- a-InGaZnO<sub>4</sub>, Zn atom (bonded to 5 O; 3.98 Å from the defect) at an O vacancy holding two H (charge 0; as two H on metals; the missing O was bonded to 2 In and 1 Ga; nearest metals In at 2.0 Å, Ga at 2.0 Å, In at 2.9 Å, Ga at 3.6 Å and Ga at 3.9 Å): r2SCAN (remark: such values missed their lab check; a learned potential made the glass; includes a lasting rearrangement of the glass) zinc-67 quadrupolar coupling C_Q 22.2 MHz, EFG tensor asymmetry 0.69